{"compound": "potassium lithium thorium bromide (KLiThBr6)", "space_group": "P-31c", "method": "r2SCAN+rVV10", "heat of formation [eV per atom]": -1.91}
{"compound": "La2TiPd3As4", "space_group": "P-4m2", "method": "r2SCAN meta-GGA", "heat of formation [eV per atom]": -1.03}
{"compound": "NaGa3O2F6", "space_group": "P-3m1", "method": "r2SCAN meta-GGA", "heat of formation [eV per atom]": -2.67}
{"compound": "cesium nickel sulfide (CsNiS)", "space_group": "C2/m", "method": "r2SCAN+rVV10", "heat of formation [eV per atom]": -0.83}
{"compound": "La2YSn2 intermetallic", "space_group": "P4/mbm", "method": "r2SCAN meta-GGA", "heat of formation [eV per atom]": -0.86}
{"compound": "Ti2SeS3", "space_group": "R-3m", "method": "r2SCAN+rVV10", "heat of formation [eV per atom]": -1.45}
{"compound": "rubidium mercury plutonium oxide (Rb2HgPuO6)", "space_group": "C2/m", "method": "r2SCAN meta-GGA", "heat of formation [eV per atom]": -1.75}
{"compound": "In4Ga5Sn intermetallic", "space_group": "P4/nmm", "method": "r2SCAN meta-GGA", "heat of formation [eV per atom]": 0.08}
{"compound": "Y5Ir4In intermetallic", "space_group": "P4/mmm", "method": "r2SCAN meta-GGA", "heat of formation [eV per atom]": -0.83}
{"compound": "Li6OCl4", "space_group": "R-3c", "method": "r2SCAN meta-GGA", "heat of formation [eV per atom]": -2.00}
{"compound": "Rb2MoAs2O9", "space_group": "P-1", "method": "r2SCAN meta-GGA", "heat of formation [eV per atom]": -1.81}
{"compound": "RaCuSi2O6", "space_group": "I4/mmm", "method": "r2SCAN meta-GGA", "heat of formation [eV per atom]": -2.67}
{"compound": "manganese indium fluoride (MnIn2F5)", "space_group": "Pbcn", "method": "r2SCAN+U", "heat of formation [eV per atom]": -2.39}
{"compound": "GdAs (gadolinium arsenide)", "space_group": "Fm-3m", "lab value": "formation enthalpy = -74.4 kcal/mol (NaCl structure)", "method": "r2SCAN+rVV10", "heat of formation [eV per atom]": -1.76}
{"compound": "lanthanum nickel gold antimonide (La2Ni3AuSb4)", "space_group": "P-4m2", "method": "r2SCAN meta-GGA", "heat of formation [eV per atom]": -0.71}
{"compound": "Bi2MgMnSe4Br2", "space_group": "C2/m", "method": "r2SCAN+rVV10", "heat of formation [eV per atom]": -0.91}
{"compound": "GeS (germanium monosulfide)", "space_group": "Amm2", "lab value": "GeS (Pnma): formation enthalpy = -69 kJ/mol, or -0.358 eV/atom (298 K)", "method": "r2SCAN+rVV10", "heat of formation [eV per atom]": -0.18}
{"compound": "Mn3Fe2Cr(PO4)6", "space_group": "P1", "method": "r2SCAN+U", "heat of formation [eV per atom]": -2.24}
{"compound": "cesium gold selenide (CsAu3Se2)", "space_group": "P-3m1", "method": "r2SCAN+rVV10", "heat of formation [eV per atom]": -0.48}
{"compound": "Ba2Sr7Ca2 intermetallic", "space_group": "C2/m", "method": "r2SCAN meta-GGA", "heat of formation [eV per atom]": 0.06}
{"compound": "hafnium iron ruthenium germanide (HfFeRuGe)", "space_group": "F-43m", "method": "r2SCAN meta-GGA", "heat of formation [eV per atom]": -0.38}
{"compound": "Li2AcBS4", "space_group": "I-42m", "method": "r2SCAN meta-GGA", "heat of formation [eV per atom]": -1.54}
{"compound": "lithium nickel manganese oxide (Li5Ni3Mn2O10)", "space_group": "P-1", "method": "r2SCAN+U", "heat of formation [eV per atom]": -1.85}
{"compound": "nickel gold tin antimonide (Ni2AuSn2Sb2)", "space_group": "R-3m", "method": "r2SCAN meta-GGA", "heat of formation [eV per atom]": -0.13}